Calculated properties

## the aqueous cleavage of the Si-N bond of Si(NH2)2(OH)-NHSiH3 (a cluster model of silicon nitride) by OH⁻, 3 further explicit waters, etchant at 1 mol/L, associative path
ωB97M-V/C-PCM//B3LYP-D4 results
remark: this method missed its lab check; ωB97M-V's Si-N barriers are far below those from measured etch rates
largest free energy barrier at 25 °C measured from the reactants or any preceding minimum: 61.3 kJ mol⁻¹
log10(k_Eyring/s⁻¹) per bond at 25 °C with 1 mol/L etchant: 2.1